Calculated properties

Calculations on Sc2AgGa (space group Fm-3m) with HISS yield a density of states N(E) averaged over approximately EF ± 0.4 eV of 0.420 states/eV per atom.

With r2SCAN, we obtain for a neutral Mg vacancy in Mg2LaSi2 (space group I4/mmm) (25-atom cell) a density of states N(E) averaged over approximately EF ± 0.4 eV of 0.459 states/eV per atom.

With PBEsol, we obtain for a neutral Al antisite on the Ni site (site 2 of 4) in Ni9Al2Ge (space group P4/mmm) (48-atom cell) a density of states N(E) averaged over approximately EF ± 0.4 eV of 0.872 states/eV per atom, a net μ_spin per cell of 0.002 Bohr magnetons and a highest spin moment of any atom of 0.000 Bohr magnetons.

With PBEsol, we obtain for a neutral Au-on-Zn antisite in Zr3RhNiAuZn3 (space group P3) (27-atom cell) a density of states N(E) averaged over approximately EF ± 0.4 eV of 0.651 states/eV per atom.

Calculations on a neutral C antisite on the B site in CaPt2B2C (space group I4/mmm) (30-atom cell) with vdW-DF3-opt2 yield a density of states N(E) averaged over approximately EF ± 0.4 eV of 0.188 states/eV per atom.

With N12-SX, we obtain for a neutral Y monovacancy in LaYSeS (space group R3m) (28-atom cell) a density of states N(E) averaged over approximately EF ± 0.4 eV of 0.315 states/eV per atom.

With r2SCAN, we obtain for Y6BiP2Te3 (space group P-1) a density of states N(E) averaged over approximately EF ± 0.4 eV of 0.322 states/eV per atom.

Calculations on a neutral Ca antisite on the In site in Ca5InGa2 (space group Fmmm) (32-atom cell) with BEEF-vdW yield a density of states N(E) averaged over approximately EF ± 0.4 eV of 0.875 states/eV per atom.

With r2SCAN, we obtain for Sn-site Al in YRh2Sn (space group I4/mmm) (1 in 8) a density of states N(E) averaged over approximately EF ± 0.4 eV of 0.406 states/eV per atom.

Calculations on P-site C (3-fold site) in AlB2N2P (space group P3m1) (25% C) with TPSS yield a density of states N(E) averaged over approximately EF ± 0.4 eV of 0.077 states/eV per atom.

Calculations on Si-site Ga (site 6 of 7) in Si7C3Ge4 (space group P1) (1 in 14) with HISS yield a density of states N(E) averaged over approximately EF ± 0.4 eV of 0.055 states/eV per atom.

Calculations on Ti-site Nb in Ti2AlC MAX phase (space group P63/mmc) (1 in 16) with PBEsol yield a density of states N(E) averaged over approximately EF ± 0.4 eV of 0.390 states/eV per atom.